Computed values

Q: What does r2SCAN+rVV10 give for As2 Fr1 Se4 (P-1)?
A: The dNN(As–Se) is 2.38 Å, the shortest Se–Se bond length is 2.40 Å and the dNN(Fr–Se) is 3.58 Å.

Task: estimate the r²SCAN result for Au8 Zn3 (C2/m).
Answer: dNN(Au–Zn) 2.66 Å

Task: estimate the r2SCAN+U+rVV10 result for FeRu2(CO)6Cl6·2H2O (P2_1/c).
Answer: dNN(H–O) 0.97 Å, dNN(C–O) 1.13 Å, dNN(Ru–C) 1.88 Å, dNN(Fe–O) 2.09 Å, dNN(H–Cl) 2.29 Å and dNN(Ru–Cl) 2.43 Å

Q: What does r²SCAN give for Ni5 Pt4 (I4/mmm)?
A: The dNN(Ni–Pt) is 2.51 Å and the shortest Ni–Ni bond length is 2.54 Å.

Q: What does r²SCAN give for SrTiH5 (Pnma)?
A: The dNN(Ti–H) is 1.86 Å and the dNN(Sr–H) is 2.47 Å.

Task: estimate the r²SCAN result for Al3 C3 Ho1 (P6_3/mmc).
Answer: dNN(Al–C) 1.97 Å and dNN(Ho–C) 2.53 Å

Q: What does r²SCAN give for Tl5BiF8 (R-3m)?
A: The dNN(Bi–F) is 2.28 Å and the dNN(Tl–F) is 2.42 Å.

Task: estimate the r²SCAN result for Cs2 O4 Rb2 Rh1 (C2/m).
Answer: dNN(Rh–O) 1.92 Å, dNN(Rb–O) 2.88 Å and dNN(Cs–O) 2.94 Å

Q: What does r²SCAN give for Ag1 Hf1 K1 S3 (P2_1/m)?
A: The dNN(Ag–S) is 2.47 Å, the dNN(Hf–S) is 2.50 Å and the dNN(K–S) is 3.20 Å.

Q: What does r2SCAN+U give for Ni5VO4(BO3)2 (Pmc21)?
A: The dNN(B–O) is 1.37 Å, the dNN(Ni–O) is 1.91 Å and the dNN(V–O) is 1.92 Å.

Task: estimate the r²SCAN result for Ag3 F6 Mg1 (P2_1/c).
Answer: dNN(Mg–F) 1.96 Å and dNN(Ag–F) 2.11 Å

Task: estimate the r²SCAN result for Ca3Cu6P5 (Pmmn).
Answer: dNN(Cu–P) 2.34 Å and dNN(Ca–P) 2.94 Å

Q: What does r2SCAN+rVV10 give for Ca1 Te6 Y5 (C2/m)?
A: The dNN(Ca–Te) is 3.07 Å and the dNN(Y–Te) is 3.07 Å.

Task: estimate the r2SCAN+rVV10 result for Ni2PdTe6 (P-31m).
Answer: dNN(Ni–Te) 2.59 Å and dNN(Pd–Te) 2.70 Å

Q: What does r2SCAN+rVV10 give for Br6 H1 K2 Sc1 (P-1)?
A: The dNN(H–Br) is 1.71 Å, the dNN(Sc–Br) is 2.59 Å and the dNN(K–Br) is 3.23 Å.

Q: What does r2SCAN+rVV10 give for Ba8 Ir2 Rh1 (C2/m)?
A: The dNN(Ba–Ir) is 2.76 Å and the dNN(Ba–Rh) is 2.91 Å.